indium zinc oxide (amorphous, 1 In per 2 Zn), O atom (bonded to 4 Zn; 3.02 Å from the defect) at an O vacancy with two H 4.3 Å away (charge 0; as two H on metals; the missing O was bonded to 4 In; the metals nearest to the vacant site are In at 2.2 Å, In at 2.7 Å, In at 2.7 Å, In at 2.9 Å and Zn at 3.0 Å) by r2SCAN (remark: not checked against measurements; a learned potential made the glass; includes a lasting rearrangement of the glass; with the core hole its sign may differ) → initial-state O 1s binding-energy shift (relative to its element's mean in the defect-free film) -0.04 eV, initial-state O 1s binding-energy shift (relative to the same atom without the defect) -0.22 eV
gallium zinc oxide (amorphous, 1 Ga per 5 Zn), O atom (bonded to 4 Zn; 3.42 Å from the defect) at interstitial H (charge +1; as a hydroxyl; nearest metals Zn at 2.3 Å, Zn at 2.3 Å, Zn at 2.4 Å, Zn at 2.6 Å and Zn at 2.9 Å) by r2SCAN (remark: not checked against measurements; a learned potential made the glass; without the cell's charged background, about 0.2 eV higher per unit of positive charge; with the core hole its sign may differ) → initial-state O 1s binding-energy shift (relative to its element's mean in the defect-free film) -0.14 eV, initial-state O 1s binding-energy shift (relative to the same atom without the defect) 0.16 eV
indium gallium oxide (amorphous, 1 In per 5 Ga), O atom (bonded to 3 Ga; 2.64 Å from the defect) at interstitial H (charge +1; as a hydroxyl; nearest metals Ga at 2.5 Å, Ga at 2.6 Å, In at 2.7 Å, Ga at 3.2 Å and Ga at 3.4 Å) by r2SCAN (remark: not checked against measurements; a learned potential made the glass; includes a lasting rearrangement of the glass; without the cell's charged background, about 0.2 eV higher per unit of positive charge; with the core hole its sign may differ) → initial-state O 1s binding-energy shift (relative to its element's mean in the defect-free film) 0.03 eV, initial-state O 1s binding-energy shift (relative to the same atom without the defect) -0.15 eV
amorphous In-Ga-Zn-O (In:Ga:Zn = 2:3:1), O atom (bonded to 2 In and 2 Ga; 2.94 Å from the defect) at an O vacancy (charge +2; the missing O was bonded to 2 In and 2 Ga; nearest metals Ga at 2.2 Å, In at 2.4 Å, In at 2.5 Å, Ga at 3.0 Å and Ga at 3.3 Å) by r2SCAN (remark: not checked against measurements; a learned potential made the glass; without the cell's charged background, about 0.2 eV higher per unit of positive charge; with the core hole its sign may differ) → initial-state O 1s binding-energy shift (relative to its element's mean in the defect-free film) 1.10 eV, initial-state O 1s binding-energy shift (relative to the same atom without the defect) 0.28 eV